Computed values

In₂Ag₂Te₃Se (C2, monoclinic), at 300 K
functional: r²SCAN+rVV10
lattice thermal conductivity along the a axis: 1.1 W m⁻¹ K⁻¹
LTC along the b-axis: 1.0 W m⁻¹ K⁻¹
c-axis phonon thermal conductivity kph: 1.1 W m⁻¹ K⁻¹

K₃Ta₃O₁₂B₂ (P6̄2m, hexagonal), holes
functional: r²SCAN + SOC
remark: The holes are so heavy that they may hop rather than move in bands, which the calculation assumes
maximum power factor per unit relaxation time (PF/τ) at 300 K: 15 ×10¹⁰ W/(m K² s)
maximum power factor per unit relaxation time (PF/τ) at 600 K: 23 ×10¹⁰ W/(m K² s)
maximum power factor per unit relaxation time (PF/τ) at 900 K: 29 ×10¹⁰ W/(m K² s)

ZnAgAsO₄ (I4̄, tetragonal), holes
functional: HSE06 + SOC
S (300 K, doping 1e+18 cm⁻³): 731 uV/K
S (300 K, doping 1e+19 cm⁻³): 533 uV/K
S (300 K, doping 1e+20 cm⁻³): 337 uV/K
S (300 K, doping 1e+21 cm⁻³): 150 uV/K

EuKSiS₄ (P2₁, monoclinic)
functional: r2SCAN
average phonon wavenumber: 210 cm⁻¹
Debye temperature from the mean phonon frequency: 403 K
maximum phonon gap: 125 cm⁻¹
zero-point energy (ZPE): 39.1 meV atom⁻¹
gravimetric heat capacity at constant volume (298 K): 0.449 kJ/(kg K)

C₁₈H₂₆K₂N₂O₄S₄ (P1̄, triclinic), holes
functional: r²SCAN + SOC
remark: The holes are so heavy that they may hop rather than move in bands, which the calculation assumes
S (900 K, doping 1e+18 cm⁻³): 751 uV/K
S (900 K, doping 1e+19 cm⁻³): 552 uV/K
S (900 K, doping 1e+20 cm⁻³): 353 uV/K
S (900 K, doping 1e+21 cm⁻³): 149 uV/K

IrAsS₄ (C2/m, monoclinic), at 600 K
functional: r²SCAN+rVV10
median phonon MFP for thermal transport: 34 nm
κ-weighted median phonon speed: 3.3 km/s
median lifetime of heat-carrying phonons: 9.2 ps

bismuth chromium tin oxide (BiCrSnO₆) (P4₂nm, tetragonal)
functional: r²SCAN+U
volume: 12 Å3/atom

PdAs₂F₁₂ (P1̄, triclinic), free carriers (electrons)
functional: r²SCAN + SOC
remark: The undoped crystal's own electrons and holes change the coefficient by 10 μV/K or more up to 10¹⁸ per cm³ at 600 K and up to 10¹⁹ at 900 K, and the second set's often at heavier doping and lower temperature too. Those values hang on the gap, and on giving electrons and holes the same relaxation time. r2SCAN usually makes a gap too narrow. HSE06 gives these bands a gap of 2.97 eV; The electrons are so heavy that they may hop rather than move in bands, which the calculation assumes
S (900 K, doping 1e+18 cm⁻³): -510 uV/K
S (900 K, doping 1e+19 cm⁻³): -529 uV/K
S (900 K, doping 1e+20 cm⁻³): -401 uV/K
S (900 K, doping 1e+21 cm⁻³): -197 uV/K

Nb2PdSe2S4 (C2/m), electrons
functional: r²SCAN + SOC
remark: The undoped crystal's own electrons and holes change the coefficient by 10 μV/K or more up to 10²¹ per cm³ at 300 K, up to 10²¹ at 600 K and up to 10²¹ at 900 K, and the second set's often at heavier doping and lower temperature too. Those values hang on the overlap, and on giving electrons and holes the same relaxation time. r2SCAN can close a real gap
S (600 K, doping 1e+18 cm⁻³): -13 uV/K
S (600 K, doping 1e+19 cm⁻³): -13 uV/K
S (600 K, doping 1e+20 cm⁻³): -12 uV/K
S (600 K, doping 1e+21 cm⁻³): -3 uV/K

Fe₃O₁₀P₂ (P2₁/c, monoclinic), at 600 K
functional: r²SCAN+U
phonon thermal conductivity (κph): 1.9 W m⁻¹ K⁻¹
phonon thermal conductivity of the isotopically pure crystal: 1.9 W m⁻¹ K⁻¹
lattice thermal conductivity κL for 100 nm grains: 1.8 W m⁻¹ K⁻¹
thermal diffusivity α (lattice only): 0.60 mm²/s
isochoric heat capacity per unit volume: 3.18 MJ/(m³ K)
anharmonic phonon linewidth as a percentage of phonon frequency (weighted by heat capacity): 6.1

strontium yttrium silver telluride (SrYAgTe₃) (Pnma, orthorhombic), at 300 K
functional: r²SCAN+rVV10
median phonon MFP for thermal transport: 25 nm
κ-weighted median phonon speed: 1.6 km/s
median lifetime of heat-carrying phonons: 14 ps

CrVO4-type VInO₄
functional: r2SCAN
indium phonon band centre: 164 cm⁻¹
vanadium phonon band centre: 422 cm⁻¹
oxygen phonon band centre: 445 cm⁻¹